Simulation summary

| Crystal | Theory | Remark | Result | expt. |
|---|---|---|---|---|
| NaCl-type InTe(100)/t-ZrO2(100) contact, fit 3 | r2SCAN+rVV10 with HSE06 band edges | this method failed a lab check: a barrier's change between two metals on one substrate | electron barrier 1.68 eV; hole barrier 4.01 eV | - |
| face-centered cubic Au(111)/rhombohedral CaPdF6(01-12) contact | r2SCAN+rVV10 with HSE06 band edges | this method failed a lab check: a barrier's change between two metals on one substrate | electron barrier 0.711 eV; hole barrier 3.72 eV | - |
| ErAs on Ge(111) | r2SCAN with HSE06 band edges | this method failed a lab check: a barrier's change between two nitrides or other such compounds on Si or Ge; 4f levels left out | electron barrier 0.0153 eV; hole barrier 0.637 eV | - |
| P42/mnm TaO2(100) on Fd-3m Ge(100), fit 2 | r2SCAN+rVV10 with HSE06 band edges | this method failed a lab check: a barrier's change between two metals on one substrate | electron barrier 0.782 eV; hole barrier -0.111 eV | - |
| fcc Cu(111)/monoclinic NdPO4(010) contact, fit 2 | r2SCAN+rVV10 with HSE06 band edges | this method failed a lab check: a barrier's change between two metals on one substrate; 4f levels left out | electron barrier 3.43 eV; hole barrier 4.08 eV | - |
| PtSe2 monolayer contacted by Cu(111) | r2SCAN+rVV10 with HSE06 band edges | this method failed a lab check: a barrier's change between two contacts, against spectra | electron barrier 0.908 eV; hole barrier 0.833 eV | - |
| A15 W(110)/cubic perovskite KTaO3(110) contact | r2SCAN+rVV10 with HSE06 band edges | this method failed a lab check: a barrier's change between two metals on one substrate | electron barrier -0.213 eV; hole barrier 3.64 eV | - |
| δ-TaNi3(010)/cubic BAs(100) contact, fit 2 | r2SCAN+rVV10 with HSE06 band edges | this method failed a lab check: a barrier's change between two metals on one substrate | electron barrier 1.26 eV; hole barrier 0.497 eV | - |
| Ni(001) deposited on HfO2(−111) (baddeleyite structure) | r2SCAN+rVV10 with HSE06 band edges | - | electron barrier 2.06 eV | Ni on HfO2: Schottky barrier for electrons 3.4 eV (ALD film on (100) Si, internal photoemission) |
| cubic Fe(110)/antifluorite Na2Te(110) contact | r2SCAN+rVV10 with HSE06 band edges | this method failed a lab check: a barrier's change between two metals on one substrate | electron barrier 0.381 eV; hole barrier 2.34 eV | - |
| tetragonal FePt(101)/tetragonal MgH2(101) contact | r2SCAN+rVV10 with HSE06 band edges | this method failed a lab check: a barrier's change between two metals on one substrate | electron barrier 2.24 eV; hole barrier 2.64 eV | - |
| K/GaP(110) | r2SCAN with HSE06 band edges | this method failed a lab check: a barrier's change between two contacts on one III–V crystal; this method failed a lab check: a barrier's change between two nitrides or other such compounds on Si or Ge | electron barrier 1.26 eV; hole barrier 0.975 eV | - |
| CrB-type NiB(010)/tetragonal ZnF2(110) contact | r2SCAN+rVV10 with HSE06 band edges | this method failed a lab check: a barrier's change between two metals on one substrate | electron barrier 1.14 eV; hole barrier 5.01 eV | - |
| face-centered cubic Au(111)/cubic BaF2(111) contact | r2SCAN+rVV10 with HSE06 band edges | this method failed a lab check: a barrier's change between two metals on one substrate | electron barrier 4.32 eV; hole barrier 4.51 eV | - |
| Pm-3m Pd3Sn(110) on F-43m BAs(110) | r2SCAN+rVV10 with HSE06 band edges | this method failed a lab check: a barrier's change between two metals on one substrate | electron barrier 1.44 eV; hole barrier 0.315 eV | - |
| cubic Ca(100)/tetragonal WO3(001) contact | r2SCAN+rVV10 with HSE06 band edges | this method failed a lab check: a barrier's change between two metals on one substrate | electron barrier -0.920 eV; hole barrier 2.58 eV | - |